DFT results

indium gallium oxide (amorphous, 1 In per 5 Ga), Ga atom (bonded to 4 O; 2.94 Å from the defect) at interstitial H (charge +1; as a hydroxyl; nearest metals Ga at 2.4 Å, Ga at 2.5 Å, In at 2.5 Å, Ga at 2.8 Å and Ga at 2.9 Å) | LAK on r2SCAN geometries (remark: such values missed their lab check; a learned potential made the glass) | nuclear quadrupole coupling constant C_Q of ⁷¹Ga: 19.9 MHz
the reaction Al(C2H5)2(EtCp)* → Al(C2H5)2* + (EtCp)* on Al/Co-terminated CoAl(110) | harmonic transition-state theory on RPBE//rev-vdW-DF2 (remark: may include the slab's own magnetism) | log10 k_fwd (s⁻¹) at 200 °C: 12.7 | log10 k_fwd (s⁻¹) at 300 °C: 13.0 | log10 k_fwd (s⁻¹) at 400 °C: 13.1 | log10 of the backward rate constant in site⁻¹ s⁻¹ at 300 °C and unit coverages: 8.5 | log10 of the reaction probability per gas-surface collision at 300 °C: -3.3
H3PO4-induced Ga–O cleavage of Ga(OH)2(H2O)–OZn(OH)(H2O)2 in the aqueous phase (cluster representing an oxide of In, Ga, Zn or Sn, such as IGZO or ITO), 3 extra explicit H2O, [etchant] = 1 M, incoming ligand coordinates to the metal first | ωB97M-V/C-PCM//B3LYP-D4 (remark: this method missed its lab check; the change with temperature is unreliable; the metal has fewer neighbors than in many solids, so may react far more easily than its film; the metal may hold too few waters; ωB97M-V's barriers on metals are below measured ones; forms with a further bridge, which can be much lower, were left out) | log10(k_Eyring/s⁻¹) per bond at 80 °C with 1 mol/L etchant: 7.2 | log10(k_Eyring/s⁻¹) per bond at 160 °C with 1 mol/L etchant: 8.1
Sn at the Σ7 (321)[-111] symmetric tilt grain boundary in fcc Au, one solute atom per 0.95 nm² | r2SCAN (remark: only its sign was checked against measurements) | ΔW_sep per solute atom (Rice-Wang), solute at the most stable site of either fracture surface, negative for embrittlement: -0.63 eV | ΔW_sep per unit area with the solute on its preferred fracture surface, at the most stable site: -0.11 J m-2
clean amorphous InGaZnO4 surface, C atom (bonded to 3 H and N; one of 8 alike) of intact adsorbed Hf(NMe2)4, surface coverage 0.86 nm⁻² | PBEsol ΔSCF on r2SCAN+rVV10 geometries (remark: not checked against measurements; one small patch, and a learned potential made the glass; partly dissociated, with a bond stretched by over 18%) | C 1s binding energy minus that of C bonded to 3 H and one N in Hf(NMe2)4 gas: 0.48 eV
aluminum arsenide, oxygen substitutional on arsenic (O_As), defect charge +1, O in a relaxed off-site position, scattering by free carriers excluded, 1e20 defects per cm³ | HSE06 (partly with r2SCAN force constants) + T-matrix and Boltzmann transport (remark: the same calculation in r2SCAN missed its lab check on dopants that give free carriers; the defect's scattering is probably a little low) | average defect scattering rate of 0.5 THz phonons from the force-constant difference alone: 0.030 ns⁻¹ | average defect scattering rate of 1 THz phonons from the force-constant difference alone: 0.63 ns⁻¹ | average defect scattering rate of 1.5 THz phonons from the force-constant difference alone: 5.2 ns⁻¹ | average defect scattering rate of 2 THz phonons from the force-constant difference alone: 36 ns⁻¹ | average defect scattering rate of 3 THz phonons from the force-constant difference alone: 75 ns⁻¹ | average defect scattering rate of 4 THz phonons from the force-constant difference alone: 110 ns⁻¹
In impurity at the Σ9 (221)[1-10] symmetric tilt grain boundary in face-centered cubic Cu, on a Cu site at a distance of 2.2 Å from the grain boundary plane, 1 solute atom per 0.77 nm² of boundary | r2SCAN (remark: this method missed its lab check) | ΔE_seg (bulk Cu substitutional reference, negative = exothermic segregation): -0.14 eV
silicon dangling bond with two O back-bonds and one Si back-bond near the SiO2/Si(001) interface (model no. 2), 0.9 Å into the amorphous SiO2 from interface 1, total charge +1, reaction: Si-H → bare Si + H in a nearby bond | r2SCAN (remark: one path at one site in one model; the same calculation in HSE06 missed its lab check) | energy of the transition state relative to the neutral passivated site alone and a hole at the valence edge of Si: 2.89 eV | energy of the final state relative to the neutral passivated site alone and a hole at the valence edge of Si: 2.35 eV
gas-phase reaction [Mo(OH)5]2 → 2 Mo(OH)5 | a collision-limit estimate on ωB97M-V//PBE0-D3(BJ) (remark: not checked against measurements; a ground state's spin is unsure) | upper-limit estimate of log10(k∞ / s⁻¹) at T = 200 °C: 11.9
Cu4 In1 Sc1 (F-43m), r2SCAN-relaxed structure | r2SCAN | ρ₀λ product (constant mean free path approximation): 116 ×10⁻¹⁶ Ω m²
gas-phase dissociative electron attachment e⁻ + Rh(C5Me5)(CO)2 → Rh(C5Me5)(CO)⁻ + CO | ωB97M-V//ωB97X-D3(BJ) (remark: not checked against measurements) | minimum energy thermochemically required for the reaction at 0 K: 0.93 eV
gaseous OsI, name: osmium monoiodide | ωB97M-V//ωB97X-D3(BJ) | Os 6s contribution to the orbital occupied by the extra electron at the optimized anion geometry: 41 % | I 5p contribution to the orbital occupied by the extra electron at the optimized anion geometry: 27 % | Os 5d contribution to the orbital occupied by the extra electron at the optimized anion geometry: 18 % | added-electron orbital character not attributable to occupied free-atom shells (geometry-optimized anion): 12 % | r_rms (added-electron orbital, anion at its optimized geometry): 2.3 angstrom
product complex of the gas-phase ligand exchange Cu(iPr-amd) + Al(CH3)2Cl → CuCl + Al(iPr-amd)(CH3)2, singlet; iPr-amd: N,N'-diisopropylacetamidinate | ωB97X-D3(BJ) | scissile Cu–N bond distance: 2.73 angstrom | Cu-N Mayer bond order (bond broken by the reaction): 0.00 | scissile Al–Cl bond distance: 4.36 angstrom | Al-Cl Mayer bond order (bond broken by the reaction): 0.00 | copper–chlorine distance for the bond that the reaction forms: 2.13 angstrom | bond order (Mayer) of the Cu–Cl bond formed on going from reactants to products: 0.84
H3PO4 + Si(OH)3(N(SiH3)2) → Si(OH)3(OP(O)(OH)2) + SiH3(NHSiH3) (aqueous phase), 1 molar in pure water, molecules treated as undissociated, explicit solvent omitted | ωB97M-V/C-PCM//B3LYP-D4 (remark: checked against only a few measurements) | reaction free energy at 25 °C: -36.5 kJ/mol
RuCp2 adsorbed on Ru(0001) precovered with 10.1 O per nm², surface cell area 1.59 nm² | rev-vdW-DF2 (remark: this method missed its lab check on clean surfaces; includes a transfer of charge that depends on the cell, and is probably overstated; it binds differently on the clean surface) | change in adsorbate binding energy from the clean surface (positive = weakened, negative = strengthened): 0.29 eV
β-Si3N4(0001) with 6.0 NH2 and 6.0 NH per nm², reaction N-WF5* + NH3 → N-WF4(NH2)* + HF (co-reactant's ligand exchange; following N-H* + WF6 → N-WF5* + HF; the grafted W is bonded to one N of the surface; one surface proton has also moved), 1.50 nm² cell | transition-state theory on ωB97M-V//r2SCAN+rVV10 (remark: r2SCAN+rVV10 missed its lab check on barriers; the products lie above the transition state) | log10 r (r in s⁻¹ per free site), from the gas phase at 1 Torr and 100 °C: -5.5 | log10 r (r in s⁻¹ per free site), from the gas phase at 1 Torr and 200 °C: -4.2 | log10 r (r in s⁻¹ per free site), from the gas phase at 1 Torr and 300 °C: -3.3 | log10 r (r in s⁻¹ per free site), from the gas phase at 1 Torr and 400 °C: -2.7 | log10 of the rate coefficient in s⁻¹ for crossing the barrier out of the adsorbed state at 100 °C: -1.2 | log10 of the rate coefficient in s⁻¹ for crossing the barrier out of the adsorbed state at 200 °C: 1.3
zinc and zirconium co-doped zinc blende GaN, 25 at.% Zn and 25 at.% Zr on the cation sublattice, zero pressure, one Ga24Zn12Zr12N48 SQS | r2SCAN+rVV10 | average Bader charge of Ga: 1.62 e | average Bader charge of Zr: 2.27 e | average Bader charge of Zn: 1.08 e | average Bader charge of N: -1.65 e
gas-phase oxidative addition of SiH4 to CoCl2 to form CoH(SiH3)Cl2 | ωB97X-D3(BJ) (remark: a species has a lower, rearranged form; a species is a high-lying sextet, not what would really form) | S(products) − S(reactants) at 298 K and 1 bar: -87.7 J/(mol K) | ZPE correction to ΔH_rxn: -8.0 kJ/mol
gas-phase reaction La(iPrCp)3 + HF → La(iPrCp)2F + iPrCpH | PBE0-D3(BJ) | transition-state imaginary wavenumber (magnitude): 971 1/cm | dTS(F-H), breaking bond: 1.193 angstrom | dTS(La-C), breaking bond: 3.091 angstrom | dTS(C-H), forming bond: 1.378 angstrom | dTS(La-F), forming bond: 2.413 angstrom
amorphous 5:1:6 indium-gallium-zinc oxide, O atom (bonded to 2 In and 2 Zn; 3.27 Å from the defect) at interstitial H (charge -1; as a hydroxyl; nearest metals In at 2.5 Å, In at 2.6 Å, Zn at 2.6 Å, Zn at 2.7 Å and In at 2.9 Å) | r2SCAN (remark: such values missed their lab check; a learned potential made the glass; it may ionize in a larger cell; metals trap two of the electrons, and in HSE06 such forms are almost never as stable as charge +1; includes a lasting rearrangement of the glass) | NQCC C_Q for ¹⁷O: -3.03 MHz | asymmetry ηQ of the quadrupole coupling tensor: 0.47
bare monoclinic HfO2(001), ordered monolayer of the carboxylic acid C11H5F17O2 (R-COOH → RCOO* + H*, R = 1H,1H,2H,2H-perfluorodecyl, H* on a surface anion), 1.9 molecules per nm², 1 per cell | rev-vdW-DF2 (remark: this kind of calculation missed its lab check; such tilts were far too large; includes a rearrangement of the surface) | inclination of the molecular tails to the surface normal: 63 degrees
TaCl5 adsorbed on bare C54-TiSi2(001), coverage 0.64 per nm², intact | rev-vdW-DF2 (remark: not checked against measurements; the thin slab distorts; the surface is metastable, as it has a lower form; at best metastable, as a reacted form is lower in r2SCAN+rVV10) | E_ads (negative for stable adsorption): -4.85 eV
bare CoSi2(111), ending in a Si-Co-Si trilayer, surface Si atom (bonded to 3 Co and 3 Si, and to C of the adsorbate; 0.1 Å below the adsorbate-free surface's top heavy atom) beside intact adsorbed Pt(MeCp)Me3, coverage 0.91 per nm² | r2SCAN+rVV10 | Si-Co bond length (min): 2.27 angstrom | largest bonded Si–Co distance: 2.29 angstrom | length of the shortest silicon–silicon bond: 2.57 angstrom | length of the longest silicon–silicon bond: 2.59 angstrom | r(Si_surf–C_ads): 2.20 angstrom
surface reaction MoO2F2_ads → MoO2F_ads + F_ads on single-crystal Mo(321) | optB88-vdW//rev-vdW-DF2 (remark: this method puts whole depositions too far uphill) | reaction energy for separately adsorbed reactants and products: -0.67 eV